* monoclinic InGa₃AsN₃ in Pm: DFT-HSE06 mixing energy relative to InGa₃As₄ and InGa₃N₄ in the Pm structure 179.5 meV per atom